DFT results

Q: What does RPBE//rev-vdW-DF2 give for the surface reaction CH2CCHCH_ads → CHCHCCH_ads + H_ads on single-crystal Ru(10-15)?
A: The barrier height from the adsorbed reactant to the transition state is 0.60 eV.

Task: estimate the r2SCAN+rVV10//rev-vdW-DF2 result for the reaction cyclo[CCCHCHCHCH]* → cyclo[CCCCHCHCH]* + H* on Mo(321) (remark: the same calculation in rev-vdW-DF2 missed its lab check).
Answer: barrier height from the adsorbed reactant to the transition state 0.88 eV

Task: estimate the r2SCAN+rVV10//rev-vdW-DF2 result for the reaction CH2CC* → CH2* + C2* on Si-terminated C49-TiSi2(021) (axes a < c < b) (remark: the same calculation in rev-vdW-DF2 missed its lab check).
Answer: barrier height from the adsorbed reactant to the transition state 1.27 eV

Q: What does rev-vdW-DF2 give for the reaction SiCl2CH3* → SiClCH3* + Cl* on Si-terminated hexagonal MoSi2(10-11) (remark: this method missed its lab check)?
A: The barrier height from the adsorbed reactant to the transition state is 0.16 eV.

Q: What does RPBE//rev-vdW-DF2 give for the surface reaction Ir(PF3)4(a) → Ir(PF3)3(a) + PF3(a) over Si-terminated IrSi(011) (axes b < a < c)?
A: The barrier height from the adsorbed reactant to the transition state is 0.16 eV.

Task: estimate the optB88-vdW//rev-vdW-DF2 result for the bond-breaking step that turns adsorbed AlClI3 into adsorbed AlI3 plus chlorine adatom on Al/Co-terminated CoAl(110) (remark: the same calculation in rev-vdW-DF2 missed its lab check; a lower path, on which other bonds change too, may exist; the saddle is mainly another motion than the bond's breaking).
Answer: barrier height from the adsorbed reactant to the transition state 0.58 eV

Task: estimate the r2SCAN+rVV10//rev-vdW-DF2 result for the reaction MoO2(NH)* → MoO(OH)N* on Mo/N-terminated β-Mo2N(001) (remark: the same calculation in rev-vdW-DF2 missed its lab check).
Answer: barrier height from the adsorbed reactant to the transition state 1.83 eV

Task: estimate the rev-vdW-DF2 result for the SiFCH3* → CH3* + SiF* step on ruthenium/silicon-terminated CsCl-type RuSi(110) (remark: this method missed its lab check).
Answer: barrier height from the adsorbed reactant to the transition state 1.17 eV